{"formula": "InGaAlAs3", "sg": "#7", "case": "SL with (m, n) = (2, 2)", "xc": "PET-OMat-S (machine-learned potential)", "E_f [eV/atom]": -0.3}
{"formula": "CuNiMnIn", "sg": "P4/nmm", "case": "1 + 1 superlattice", "xc": "LDA", "theoretical bandgap [eV]": 0.0}
{"formula": "SbTaC2", "sg": "P63mc", "xc": "r2SCAN+D3(BJ)", "E_f [eV/atom]": 0.6}
{"formula": "Ti2HfSiS8", "sg": "#47", "case": "SL with (m, n) = (1, 1)", "xc": "PW91", "electronic density of states near the Fermi level (within about 0.4 eV) [states/eV per atom]": 0.197}
{"formula": "SnSe2 (tin diselenide)", "case": "two-dimensional crystal", "xc": "MACE-MPA-0+D3(BJ) (machine-learned potential)", "E_f [eV/atom]": -0.3}
{"formula": "Cu4O2SeS", "sg": "P21", "case": "2 + 2 superlattice", "xc": "MACE-MPA-0 (machine-learned potential)", "remark": "doubtful", "volume [Å^3/atom]": 15}
{"formula": "CdHg2Zn3Se6", "sg": "#8", "xc": "mBJ", "theoretical bandgap [eV]": 1.3}
{"formula": "Pd", "sg": "Fm-3m", "xc": "PBEsol", "remark": "doubtful", "electronic density of states near the Fermi level (within about 0.4 eV) [states/eV per atom]": 1.639}
{"formula": "Zn2PBr", "case": "two-dimensional crystal", "xc": "RPBE", "remark": "doubtful", "conduction band minimum below the vacuum level [eV]": 3.7}
{"formula": "Pb2FeSe2Te", "sg": "#156", "xc": "HSE06", "maximum local spin moment [Bohr magnetons]": 3.474}
{"formula": "ZrS2 (zirconium disulfide)", "case": "two-dimensional crystal, bilayer, parallel stacking, S over Zr", "xc": "PBE", "theoretical bandgap [eV]": 0.8}
{"formula": "chalcopyrite cadmium germanium arsenide", "xc": "PBE", "theoretical bandgap [eV]": 0.0, "experimental value": "band gap 0.54 eV (298 K)"}